Simulation summary

Fe2O6RuSb (#146) was studied in SevenNet-l3i5 (machine-learned potential), where its volume equals 11.4 Å³/atom.